Computed values

the reaction MoCp2Cl2* → MoCp2Cl* + Cl* on Mo(110) precovered with 11.4 Si per nm², 1.75 nm² cell | RPBE//rev-vdW-DF2 | energy of the transition state relative to the gas-phase reactant: 0.17 eV
the reaction Ru(CO)4* → Ru(CO)3* + CO* on Ru(0001) precovered with 9.8 H per nm², 1.02 nm² cell | RPBE//rev-vdW-DF2 | energy of the transition state relative to the gas-phase reactant: -1.69 eV
reaction Al(CH3)2Cl* → Al(CH3)Cl* + CH3* on Al/Rh-terminated RhAl(110) precovered with 5.9 Cl per nm², lateral cell area: 1.01 nm² | RPBE//rev-vdW-DF2 (remark: the barrier may be too high, as the path starts above the reactants' lowest state; the layer rearranges into a higher form than its reference, and a lower one may exist) | energy of the transition state relative to the gas-phase reactant: 1.00 eV | energy of the transition state less that on the clean surface, both relative to the gas: 1.54 eV
reaction HBr* → Br* + H* on Si-terminated tetragonal MoSi2(112) precovered with 6.5 Br per nm², lateral cell area: 1.24 nm² | r2SCAN+rVV10//rev-vdW-DF2 (remark: the same calculation in rev-vdW-DF2 missed its lab check on clean surfaces' barriers; the layer has a lower arrangement that the search missed; the surface itself rearranges) | energy of the transition state relative to the gas-phase reactant: 0.05 eV | energy of the transition state less that on the clean surface, both relative to the gas: 0.29 eV
the reaction Si3H8* → SiH3SiHSiH3* + H* on Si-terminated NiSi2(111) precovered with 15.6 Si per nm², 1.15 nm² cell | RPBE//rev-vdW-DF2 | energy of the transition state relative to the gas-phase reactant: 1.07 eV
the reaction Si3H8* → SiH3SiH2* + SiH3* on Si-terminated TaSi2(10-12) precovered with 7.9 Br per nm², 1.53 nm² cell | r2SCAN+rVV10//rev-vdW-DF2 (remark: the same calculation in rev-vdW-DF2 missed its lab check on clean surfaces' barriers; the layer has a lower arrangement that the search missed; the surface itself rearranges; the layer rearranges into a higher form than its reference, and a lower one may exist; may include a further rebuilding of the surface; only an estimate, as no saddle converged) | energy of the transition state relative to the gas-phase reactant: 2.40 eV
bond cleavage in SiH2I2* giving SiH2I* + I* on Si-terminated C54-TiSi2(111) after preadsorption of 15.4 F atoms nm⁻², lateral cell area: 1.36 nm² | r2SCAN+rVV10//rev-vdW-DF2 (remark: the same calculation in rev-vdW-DF2 missed its lab check on clean surfaces' barriers; the layer has a lower arrangement that the search missed; the surface itself rearranges; counts from the reactant's rearranged layer; the top may be too high, as its layer is in a higher form than the reactant's; may include a further rebuilding of the surface) | energy of the transition state relative to the gas-phase reactant: 2.23 eV
bond scission in RuF5* yielding RuF4* + F* on Al-terminated RuAl(100) after adsorption of an additional 14.9 Al atoms nm⁻², lateral cell area: 1.07 nm² | r2SCAN+rVV10//rev-vdW-DF2 (remark: the same calculation in rev-vdW-DF2 missed its lab check on clean surfaces' barriers; the surface itself rearranges; the layer is metastable; further bonds break past the saddle) | energy of the transition state relative to the gas-phase reactant: -7.95 eV | energy of the transition state less that on the clean surface, both relative to the gas: 0.54 eV
the reaction Rh(EtCp)(cod)* → Rh(cyclo[CH2CH2CHCHCH2CHCHCH])(EtCp)* + H* on Rh(211), cod: 1,5-cyclooctadiene | RPBE//rev-vdW-DF2 | energy of the transition state relative to the gas-phase reactant: 0.81 eV
reaction Ir(EtCp)(chd)* → Ir(cyclo[CH2CHCHCHCHCH])(EtCp)* + H* on Ir(211) precovered with 7.7 NH per nm², 1.82 nm² cell, chd: 1,3-cyclohexadiene | rev-vdW-DF2 (remark: this method missed its lab check on clean surfaces' barriers) | energy of the transition state relative to the gas-phase reactant: -1.19 eV
reaction SiH3N(CH3)2* → N(CH3)2* + SiH3* on Ru/Si-terminated CsCl-type RuSi(110) precovered with 4.1 N(CH3)2 per nm², lateral cell area: 0.97 nm² | optB88-vdW//rev-vdW-DF2 (remark: the same calculation in rev-vdW-DF2 missed its lab check on clean surfaces' barriers; the saddle has no imaginary mode on a rigid slab; the surface itself rearranges; the layer rearranges into a higher form than its reference, and a lower one may exist; further bonds break past the saddle) | energy of the transition state relative to the gas-phase reactant: 0.76 eV | energy of the transition state less that on the clean surface, both relative to the gas: 1.68 eV
decomposition of Al(CH3)2Cl* to Al(CH3)2* + Cl* on Al/Ni-terminated NiAl(110) preloaded with 3.0 (EtCp)/nm², lateral cell area: 1.64 nm² | RPBE//rev-vdW-DF2 (remark: getting through the layer probably has a higher barrier) | energy of the transition state relative to the gas-phase reactant: 1.49 eV
elementary step SiH3CH3* → SiH2CH3* + H* on the F-precovered (7.6 per nm²) Si-terminated PtSi(011) surface, axes b < a < c, lateral cell area: 1.58 nm² | RPBE//rev-vdW-DF2 (remark: the layer has a lower arrangement that the search missed; the saddle has no imaginary mode on a rigid slab; the surface itself rearranges; counts from the reactant's rearranged layer; the top may be too high, as its layer is in a higher form than the reactant's; may include a further rebuilding of the surface; any barrier to entering the layer is left out) | energy of the transition state relative to the gas-phase reactant: 1.02 eV
SiH2I2(ads) → SiHI2(ads) + H(ads) on CoSi2(111) (Si termination, I precoverage 6.3 nm⁻²), lateral cell area: 1.12 nm² | RPBE//rev-vdW-DF2 (remark: the layer has a lower arrangement that the search missed) | energy of the transition state relative to the gas-phase reactant: 1.82 eV
the reaction NiCp2* → Ni(Cp)* + (Cp)* on Ni/Si-terminated NiSi(111) precovered with 2.6 N(CH3)2 per nm², 1.54 nm² cell | optB88-vdW//rev-vdW-DF2 (remark: the same calculation in rev-vdW-DF2 missed its lab check on clean surfaces' barriers; any barrier to entering the layer is left out; only an estimate, as no saddle converged) | energy of the transition state relative to the gas-phase reactant: 0.03 eV
reaction Ti(N(CH3)2)2Cl2* → Ti(N(CH3)2)Cl2* + N(CH3)2* on Al-terminated γ-TiAl(110) precovered with 3.7 N(CH3)2 per nm², lateral cell area: 1.37 nm² | RPBE//rev-vdW-DF2 (remark: the layer rearranges into a higher form than its reference, and a lower one may exist) | energy of the transition state relative to the gas-phase reactant: 5.68 eV